DFT results

Q: What does PET-MAD-S 1.6 (machine-learned potential) give for InBN2 (No. 115) (uniaxial strain ε = +0.5% along [110]) (remark: without LO-TO splitting)?
A: The maximum zone-center phonon frequency (no LO-TO splitting) is 902 cm-1.

Task: estimate the r2SCAN meta-GGA result for half-Heusler HfNiSi (remark: without LO-TO splitting).
Answer: maximum zone-center phonon frequency (no LO-TO splitting) 309 cm-1

Q: What does PET-OMAD-S+D3(BJ) (machine-learned potential) give for SnGeS2Se2 (Pm) (+1.6% uniaxial strain along [001]) (remark: without LO-TO splitting)?
A: The maximum zone-center phonon frequency (no LO-TO splitting) is 322 cm-1.

Task: estimate the PET-OMat-S (machine-learned potential) result for Ta4Si3Ge (No. 47) (remark: without LO-TO splitting).
Answer: maximum zone-center phonon frequency (no LO-TO splitting) 380 cm-1